Q: What does rev-vdW-DF2 give for atomic H adsorbed on Al-terminated θ-CuAl2(001) precovered with 1.1 iPr-amd per nm² (1.83 nm² cell, iPr-amd: N,N'-diisopropylacetamidinate) (remark: this method missed its lab check on clean surfaces)?
A: The formation energy relative to H$_2$(g) is -0.19 eV.

Task: estimate the RPBE//rev-vdW-DF2 result for HCOO* on Ru(10$\bar{1}$5) at an acac precoverage of 1.8 nm⁻² (1.69 nm² cell, acac: acetylacetonate) (remark: the same calculation in rev-vdW-DF2 missed its lab check on clean surfaces).
Answer: E$_f$ [H$_2$O(g)/CH$_4$(g)/H$_2$(g) reference] 0.97 eV

Q: What does r2SCAN meta-GGA give for a near-interfacial V_Ge center in a GeO$_2$-on-Ge(001) stack (0.1 Å into the amorphous GeO2 from interface 2, at a site bonded to 1 Ge + 3 O, Fermi level at the VBM of Ge, against Ge) (remark: one site in one model; the defect moves or rebonds away from this site; not checked against measurements)?
A: The formation energy for a defect charge of -1 is 2.16 eV and the formation energy for a defect charge of -2 is 2.40 eV.

Task: estimate the HISS result for H interstitial (H_i) near the interface, o-HfO$_2$(100) on a-SiO$_2$ (0.9 Å into the amorphous SiO2 from interface 1, bonded to 1 O at charge +1, bonded to 1 Si at charge -1, Fermi level at the VBM of orthorhombic HfO2, against H2 molecules) (remark: one site in one model; not checked against measurements).
Answer: formation energy for a defect charge of +1 -4.43 eV and formation energy for a defect charge of -1 4.98 eV

Task: estimate the rev-vdW-DF2 result for adsorbed IrCl on IrAl(110) (mixed Al/Ir termination, I precoverage 4.9 nm⁻²) (surface cell area 1.02 nm²) (remark: this method missed its lab check on clean surfaces).
Answer: reaction energy of formation from solid iridium, gaseous HCl and gaseous H$_2$ 0.05 eV and adsorption energy relative to that on the clean surface (positive = destabilized) -0.08 eV

Q: What does RPBE//rev-vdW-DF2 give for CH$_3$C(C)NC(ads) on (Al,Co)-terminated CoAl(110) with AlCl(ads) already present at 3.3 nm⁻² (surface cell area 0.91 nm²) (remark: the same calculation in rev-vdW-DF2 missed its lab check on clean surfaces)?
A: The E$_f$ [CH$_4$(g)/NH$_3$(g)/H$_2$(g) reference] is 6.01 eV.

Task: estimate the r2SCAN+rVV10//rev-vdW-DF2 result for BH$_2$ adsorbed on Ir(211) with an F precoverage of 12.8 nm⁻² (surface cell area 1.09 nm²) (remark: the same calculation in rev-vdW-DF2 missed its lab check on clean surfaces; a bond is so stretched that an adsorbate may be little more than its pieces; the layer rearranges into a higher form than its reference, and a lower one may exist).
Answer: formation energy relative to BH$_3$(g) and H$_2$(g) -2.37 eV

Q: What does r2SCAN meta-GGA give for Al on Si's site near the interface of pseudomorphic Si0.75Ge0.25 on Si(001) (2.0 Å into the Si from interface 1, at a site bonded to 4 Si, Fermi level at the VBM of Si0.75Ge0.25, against fcc Al and Si) (remark: one site in one model; not checked against measurements)?
A: The formation energy for a defect charge of -1 is 0.85 eV.

Task: estimate the HSE06 hybrid DFT result for the chlorine-on-oxygen substitutional defect in amorphous indium-gallium-zinc oxide (In:Ga:Zn molar ratio of 10:1:1) (at an O site with original In–O bond lengths of 2.01, 2.12 and 2.14 Å, E$_F$ at the CBM, referenced to ½Cl$_2$ and ½O$_2$) (remark: a learned potential made the glass; not checked against measurements; one site in one model; includes a lasting rearrangement of the glass).
Answer: energy of formation for charge state +1 0.89 eV

Q: What does r2SCAN meta-GGA give for V_O near the SiO$_2$/Si$_{0.75}$Ge$_{0.25}$(110) interface, Si$_{0.75}$Ge$_{0.25}$ strained to Si (SiO$_2$ (amorphous), 0.7 Å in from interface 1, site with silicon coordination 2, μ$_e$ at the Si$_{0.75}$Ge$_{0.25}$ valence band top, energy referred to O$_2$ molecules) (remark: one site in one model; not checked against measurements)?
A: The formation energy for a defect charge of 0 is 5.07 eV.

Task: estimate the r2SCAN meta-GGA result for hydrogen interstitial defect in a-In-Nb-O, In/Nb = 5/1 (averaged over sites, Fermi level at E$_C$, chemical potential from ½H$_2$) (remark: a learned potential made the glass; not checked against measurements; single trapped electrons weren't searched, and may be lower in hybrids).
Answer: energy of formation for charge state +1 -0.79 eV and formation energy E$_f$ of the -1 charge state (-1 state restricted to the hydride) 1.10 eV

Task: estimate the rev-vdW-DF2 result for HCO adsorbed on Mo(321) already carrying 1.2 C$_6$H$_6$ adsorbates per square nanometre (surface cell area 1.67 nm²) (remark: this method missed its lab check on clean surfaces).
Answer: E$_f$ [CH$_4$(g)/H$_2$O(g)/H$_2$(g) reference] 0.18 eV

Q: What does optB88-vdW//rev-vdW-DF2 give for CCO adsorbed on Rh(111) already carrying 3.0 CHC adsorbates per square nanometre (surface cell area 1.01 nm²) (remark: the same calculation in rev-vdW-DF2 missed its lab check on clean surfaces)?
A: The E$_f$ [CH$_4$(g)/H$_2$O(g)/H$_2$(g) reference] is 2.93 eV and the adsorption energy relative to that on the clean surface (positive = destabilized) is 0.17 eV.

Q: What does optB88-vdW//rev-vdW-DF2 give for AlH(CH3) adsorbed on Al/Ni-terminated NiAl(110) precovered with 2.4 acac per nm² (1.64 nm² cell, acac: acetylacetonate) (remark: the same calculation in rev-vdW-DF2 missed its lab check on clean surfaces)?
A: The E$_{form}$ (ref. Al(s), CH$_4$(g)) is -1.05 eV.

Q: What does HSE06 hybrid DFT give for an As vacancy near the interface of Al$_2$O$_3$ on an As-terminated In$_{0.5}$Ga$_{0.5}$As(001) surface (3.8 Å into the In0.5Ga0.5As from interface 1, the upper As-terminated (001) face of In0.5Ga0.5As against Al2O3, at a site bonded to 2 Ga + 2 In, Fermi level at the VBM of In0.5Ga0.5As, against grey As) (remark: one site in one model; not checked against measurements)?
A: The formation energy for a defect charge of +3 is 2.69 eV and the formation energy for a defect charge of +2 is 2.83 eV.

Task: estimate the DD-PBE0 result for oxygen interstitial defect in amorphous In-Ga-Zn oxide of metal composition In:Ga:Zn = 2:1:2 (site where it relaxes to a peroxide ion in the 0 charge state, one O coordinated to Zn at 1.94 and 1.95 Å, the other to Ga at 1.90 Å and Zn at 2.10 Å, Fermi level at the CBM, relative to ½O$_2$) (remark: a learned potential made the glass; not checked against measurements, and a related check on crystals missed; one site in one model; includes a lasting rearrangement of the glass).
Answer: energy of formation for charge state -2 -1.42 eV

Task: estimate the HSE06 hybrid DFT result for fluorine substituting for oxygen in amorphous InGaZnO$_4$ with a low density of 4.75 g/cm³ (O site with d(O–Ga) = 1.88 Å, d(O–Zn) = 2.01 Å and d(O–In) = 2.26, 2.45 Å in the defect-free cell, ε$_F$ at CBM, μ = ½E(F$_2$) and ½E(O$_2$)) (remark: a learned potential made the glass; not checked against measurements; one site in one model; includes a lasting rearrangement of the glass).
Answer: energy of formation for charge state +1 -0.93 eV

Task: estimate the RPBE//rev-vdW-DF2 result for CH$_2$ adsorbate on D0₂₃-type ZrAl$_3$(110), Al termination (remark: the same calculation in rev-vdW-DF2 missed its lab check).
Answer: formation energy relative to CH$_4$(g) and H$_2$(g) 0.67 eV

Q: What does HSE06 hybrid DFT give for interstitial O in amorphous In-Ga-Zn oxide (In:Ga:Zn = 3:1:2) (at a site where it rests at charge 0 as a peroxide ion, with O bonded to Zn at 1.93 Å, In at 2.44 Å, and O bonded to In at 2.27 Å, In at 2.31 Å, In at 2.32 Å, Fermi level at the conduction band minimum, against ½O2) (remark: a learned potential made the glass; not checked against measurements, and a related check on crystals missed; one site in one model)?
A: The energy of formation for charge state 0 is 1.15 eV.

Task: estimate the r2SCAN meta-GGA result for interstitial oxygen near the interface between amorphous SiO$_2$ and amorphous InGaZnO$_4$ in model 2 (1.1 Å deep in a-SiO$_2$ from interface 2, 1 In + 1 O bonded in charge state +1, 3 In bonded in charge state -2, E$_F$ = VBM of amorphous InGaZnO$_4$, O$_2$-molecule chemical potential) (remark: one site in one model; includes a wider rearrangement of the stack; the defect moves or rebonds away from this site; not checked against measurements).
Answer: formation energy for a defect charge of -2 3.04 eV

Q: What does r2SCAN+rVV10//rev-vdW-DF2 give for Hf(N(CH$_3$)$_2$)3(NH) on an Hf/N-terminated HfN(100) slab (remark: the same calculation in rev-vdW-DF2 missed its lab check)?
A: The energy of formation from Hf(s), CH$_4$(g), NH$_3$(g) and H$_2$(g) is -0.34 eV.

Q: What does HSE06 (relaxed in HSE06) give for fluorine interstitial defect in a-In-Zn-O, In/Zn = 2/1 (site where it relaxes to a fluoride ion in the -1 charge state, d(F–Zn) = 2.07, 2.08, 2.24 Å, E$_F$ = E$_C$, μ_F = ½E(F$_2$)) (remark: a learned potential made the glass; not checked against measurements; one site in one model)?
A: The energy of formation for charge state -1 is -2.61 eV.

Q: What does RPBE//rev-vdW-DF2 give for CH3C(CH)N adsorbed on Ni/Si-terminated NiSi(010) (axes b < a < c) (remark: the same calculation in rev-vdW-DF2 missed its lab check)?
A: The E$_f$ [CH$_4$(g)/NH$_3$(g)/H$_2$(g) reference] is 3.78 eV.

Task: estimate the optB88-vdW//rev-vdW-DF2 result for Al(EtCp)(CH3) adsorbed on Al/Ru-terminated RuAl(110) (remark: the same calculation in rev-vdW-DF2 missed its lab check; an adsorbate's ring lies on the surface, and has nearly left its metal; some starts fell apart, so it may be short-lived).
Answer: reaction energy of formation from solid aluminum, gaseous CH$_4$ and gaseous H$_2$ 4.65 eV